DFT results

Task: estimate the DFT-r2SCAN result for InZn2AgS4 [#121].
Answer: electronic permittivity 6.00, lowest optical vibration 56 cm⁻¹, highest vibration at Γ, with the longitudinal shift 356 cm⁻¹, largest principal refractive index 2.47 and mean Born charge of In 2.88 e

Q: What does DFT-r2SCAN give for ZnBr2O4 [#122]?
A: The electronic permittivity is 3.54, the lowest optical vibration at Γ is 49 cm⁻¹ and the highest vibration at Γ, with the longitudinal shift is 750 cm⁻¹.

Q: What does DFT-r2SCAN give for sulvanite-type TaCu3Te4?
A: The electronic permittivity is 8.86.

Q: What does DFT-r2SCAN give for BiTlNa2 [#225]?
A: The electronic permittivity is 41.64.

Task: estimate the DFT-r2SCAN result for Ga5GeP3S [#20].
Answer: electronic permittivity 10.03, lowest optical vibration at Γ 69 cm⁻¹ and highest vibration at Γ, with the longitudinal shift 384 cm⁻¹

Task: estimate the DFT-r2SCAN result for NbCu3TeSe3 [#160].
Answer: electronic permittivity 7.46, lowest optical vibration at Γ 73 cm⁻¹, highest vibration at Γ, with the longitudinal shift 317 cm⁻¹ and polar coupling factor 1/ε∞ − 1/ε0 0.0050

Task: estimate the DFT-HSE06 result for TiMgBi2O6 [#146].
Answer: electronic permittivity 5.26, lowest optical vibration at Γ 75 cm⁻¹ and highest vibration at Γ, with the longitudinal shift 726 cm⁻¹

Task: estimate the DFT-r2SCAN result for LaN [#63].
Answer: electronic permittivity 8.25, lowest optical vibration at Γ 47 cm⁻¹, highest vibration at Γ, with the longitudinal shift 532 cm⁻¹ and mean frequency of the polar vibrations 140 cm⁻¹